short-circuited W(110)/Pca2_1-Hf0.5Zr0.5O2(001)/W(110) heterostructure, 6 cation planes thick, ordered alloy, bcc W strained to fit the film, abrupt single-domain model, polarization counted from cubic fluorite by PBEsol on r2SCAN+rVV10 geometries (remark: the same calculation in HSE06 missed its lab check; the film is so thin that its interfaces distort its middle) -> electron barrier (interface that the polarization points away from) 1.34 eV, electron barrier (interface that the polarization points toward) 1.56 eV, hole barrier (interface that the polarization points away from) 2.74 eV, hole barrier (interface that the polarization points toward) 2.52 eV
capacitor stack at 0 V (film: wurtzite GaN (0001), both electrodes: W-terminated WN (0001)), 8 cation planes thick, NiAs-type WN strained to fit the film, single domain by r2SCAN+rVV10 (remark: the same calculation in HSE06 missed its lab check; an interface reacted; carriers spilled into the film in r2SCAN+rVV10, so barriers and fields reflect a pinned band edge, not the interface; in GaN, electron barriers came out too high and hole barriers too low) -> electron barrier (interface that the polarization points away from) -0.39 eV, electron barrier (interface that the polarization points toward) 0.26 eV, hole barrier (interface that the polarization points away from) 2.69 eV, hole barrier (interface that the polarization points toward) 2.04 eV
tetragonal (P4mm) PbTiO3(001) sandwiched between short-circuited Pt(001) electrodes, 17 cation planes thick, ending in PbO, fcc Pt strained to fit the film, abrupt single-domain model, with La in place of all the outermost cations at its top interface, polarized away from the top interface by TASK on r2SCAN+rVV10 geometries (remark: the same calculation in HSE06 missed its lab check; a band edge is near the Fermi level in r2SCAN+rVV10, so carriers may spill into the film) -> electron barrier (interface that the polarization points away from) 2.12 eV, electron barrier (interface that the polarization points toward) 1.15 eV, hole barrier (interface that the polarization points away from) 0.41 eV, hole barrier (interface that the polarization points toward) 1.38 eV
short-circuited Ru(0001)/Pca2_1-Hf0.5Zr0.5O2(111)/Ru(0001) heterostructure, 6 cation planes thick, ordered alloy, hcp Ru strained to fit the film, abrupt single-domain model, polarization counted from cubic fluorite, with 1 O removed for each outermost cation at its top interface, polarized away from the top interface by RPBE on r2SCAN+rVV10 geometries (remark: the same calculation in HSE06 missed its lab check) -> electron barrier (interface that the polarization points away from) 1.39 eV, electron barrier (interface that the polarization points toward) 1.76 eV, hole barrier (interface that the polarization points away from) 2.74 eV, hole barrier (interface that the polarization points toward) 2.37 eV